Mg5Zn (space group Amm2) | r²SCAN | density of states within about 0.2 eV of the Fermi energy 0.316 states/eV per atom
Ru$_{2}$PtAl$_{3}$ (space group Cmmm, #65) | OFR2 (remark: doubtful: the average over energy may be far from the value at the Fermi level itself, and can even change the other way) | density of states within about 0.2 eV of the Fermi energy 0.258 states/eV per atom
AgZn$_{5}$ (space group P-62m, #189) | HSE12s | density of states within about 0.2 eV of the Fermi energy 0.143 states/eV per atom
TaCo$_{4}$Al$_{5}$ (space group P4/mmm, #123) | HISS | density of states within about 0.2 eV of the Fermi energy 0.224 states/eV per atom | G$_{H}$ 153.2 GPa | Hill Young's modulus E$_{H}$ 367.4 GPa | second-order elastic constant C$_{11}$ 423.4 GPa | second-order elastic constant C$_{12}$ 91.39 GPa | second-order elastic constant C$_{13}$ 113.1 GPa
PdAl2 (space group Fm-3m), at 8 GPa | r²SCAN+D3(BJ)-ATM | density of states within about 0.2 eV of the Fermi energy 0.352 states/eV per atom | ⟨v$_{F}$⟩ 11.29 10⁵ m/s
ScPdNiGa (space group F-43m, #216) | LDA | density of states within about 0.2 eV of the Fermi energy 0.533 states/eV per atom | ⟨v$_{F}$⟩ 5.429 10⁵ m/s
LaAgGa$_{2}$Al (space group I-4m2, #119) | WC | density of states within about 0.2 eV of the Fermi energy 0.266 states/eV per atom
Ta$_{3}$PdAu$_{2}$ (space group P4/mmm, #123), lattice fixed to that of Ta$_{3}$PdPt$_{2}$ | HSE | density of states within about 0.2 eV of the Fermi energy 0.473 states/eV per atom
Ru$_{3}$Si (space group Fm-3m, #225) | r²SCAN+rVV10 | density of states within about 0.2 eV of the Fermi energy 0.909 states/eV per atom | ⟨v$_{F}$⟩ 2.737 10⁵ m/s | spin polarization ratio near the Fermi energy 28.93 % | maximum spin magnetic moment on a single atom 1.712 μB
V$_{2}$FeIr$_{3}$ (space group Cmmm, #65) | r²SCAN+rVV10 (remark: doubtful) | density of states within about 0.2 eV of the Fermi energy 0.601 states/eV per atom | spin polarization ratio near the Fermi energy -35.40 % | maximum spin magnetic moment on a single atom 2.841 μB
Y4Zn3Ga (space group R-3m), +3.6% uniaxial strain along [1-100], other dimensions held | LDA | density of states within about 0.2 eV of the Fermi energy 0.965 states/eV per atom
Nb4B2GeSe (space group P-6m2), on the lattice of Nb4B2SnSe | optB86b-vdW | density of states within about 0.2 eV of the Fermi energy 0.407 states/eV per atom
C11b Cr2Al (space group I4/mmm), at 4 GPa | optB88-vdW | density of states within about 0.2 eV of the Fermi energy 0.845 states/eV per atom | ⟨v$_{F}$⟩ 2.781 10⁵ m/s
TiMnTe4 (space group P-3m1), +3% biaxial strain in the (0001) plane | BEEF-vdW | density of states within about 0.2 eV of the Fermi energy 0.637 states/eV per atom | spin polarization ratio near the Fermi energy 28.32 % | maximum spin magnetic moment on a single atom 3.315 μB | MAE (positive for easy axis) 0.345 meV atom⁻¹ | MAE density (easy axis if positive) 1.915 MJ/m³ | local orbital moment on the most magnetic species 0.077 μB
AgCu$_{2}$SbSe$_{4}$ (space group I-42m, #121) | PBEsol+D3(BJ) | density of states within about 0.2 eV of the Fermi energy 0.163 states/eV per atom
CuAl$_{5}$ (space group P-3m1, #164) | r²SCAN | density of states within about 0.2 eV of the Fermi energy 0.385 states/eV per atom
YRh3B2 (space group P6/mmm) | LDA | density of states within about 0.2 eV of the Fermi energy 0.401 states/eV per atom
WRu$_{5}$Si$_{4}$ (space group P4/mmm, #123) | r²SCAN+rVV10 (remark: doubtful) | density of states within about 0.2 eV of the Fermi energy 0.219 states/eV per atom
HfFePd$_{6}$ (space group P4/mmm, #123) | PBEsol+SOC | density of states within about 0.2 eV of the Fermi energy 0.533 states/eV per atom | maximum spin magnetic moment on a single atom 3.350 μB | maximum absolute site-resolved orbital moment m$_{orb}$ 0.080 μB
PtZrSe$_{3}$Te (space group Pm, #6) | MS-B86bl | density of states within about 0.2 eV of the Fermi energy 0.138 states/eV per atom
NbRuIrCu (space group Pmmm, #47) | GGA-PBEsol | density of states within about 0.2 eV of the Fermi energy 0.899 states/eV per atom | ⟨v$_{F}$⟩ 2.922 10⁵ m/s
CoNiMn2 (space group P-6m2) | r²SCAN (remark: doubtful: two programs disagree under PBEsol) | density of states within about 0.2 eV of the Fermi energy 1.378 states/eV per atom
LaBi2 (space group P4/nmm) | r²SCAN | density of states within about 0.2 eV of the Fermi energy 0.764 states/eV per atom
MnFe$_{2}$Pt$_{2}$Ni$_{5}$ (space group P4mm, #99), -3.6% strain along [001], no Poisson relaxation | GGA-PBEsol | density of states within about 0.2 eV of the Fermi energy 1.341 states/eV per atom | spin polarization ratio near the Fermi energy -29.54 % | maximum spin magnetic moment on a single atom 3.067 μB | E$_{strained}$ − E$_{unstrained}$ 13.79 meV atom⁻¹ | uniaxial stress (+ tensile, − compressive) -10.15 GPa